We ran r²SCAN on a neutral Ag vacancy (site 4 of 4) in Ag7Cu (P-1) (24-atom cell) and found that its average outward breathing displacement of the defect's nearest neighbours is -0.036 Å and its greatest distance moved by any host atom is 0.117 Å. We ran HSE06 on the (10-10) surface of Mo3Co3Al2 (R32) (8.0 Å film) (remark: doubtful: it includes the strain energy of another functional's geometry) and found that its γ_surf is 2.4 J/m2. When a (100) surface slab of MgAg2Cu (~10 Å thick ({110} of the parent tetragonal lattice), outermost Ag replaced by Au) is calculated with PBEsol, the mean nearest-neighbour distance is 2.746 Å, the thickness d from the bottommost to the topmost atom is 8.336 Å and the minimum distance d_min from a substitution site to any atom in the rest of the slab is 2.708 Å. We ran HSE06 on a Zr dopant on a Sn site in NiAs-type PtSn (P63/mmc) (on 1 of 16 sublattice sites) and found that its substitution energy is -0.8 eV.